First-principles data

r²SCAN with HSE06 band edges predicts that Cu on Zn's site in stannite Cu2ZnGeS4 (I-42m) (in the growth that favours it most) has a defect formation energy at the valence band maximum (q = 0) of 0.73 eV and a defect formation energy at the valence band maximum (q = -1) of 0.82 eV. r²SCAN with HSE06 band edges predicts that the point defect O<sub>Cl</sub> in orthorhombic CdSbS<sub>2</sub>Cl (Pnma) (growth conditions most conducive to defect formation) (remark: further charges may be stable) has a defect formation energy at the valence band maximum (q = +3) of 0.38 eV, a defect formation energy at the valence band maximum (q = +2) of 1.16 eV and a defect formation energy at the valence band maximum (q = -1) of 2.48 eV. r²SCAN with HSE06 band edges predicts that the point defect N<sub>C</sub> in tetragonal Al<sub>4</sub>C<sub>2</sub>SeS (I-4) (2a site (0, 0, 0), most favorable growth conditions for the defect) has a defect formation energy at the valence band maximum (q = +1) of -1.21 eV and a defect formation energy at the valence band maximum (q = 0) of 1.03 eV. r²SCAN+rVV10 with HSE06 band edges gives Pt vacancy in PtS2 (R-3m) (in the growth that favours it most) a defect formation energy at the valence band maximum (q = +2) of 2.16 eV, a defect formation energy at the valence band maximum (q = +1) of 2.34 eV, a defect formation energy at the valence band maximum (q = 0) of 2.86 eV, a defect formation energy at the valence band maximum (q = -1) of 4.10 eV, a defect formation energy at the valence band maximum (q = -2) of 5.66 eV and a defect formation energy at the valence band maximum (q = -3) of 7.59 eV.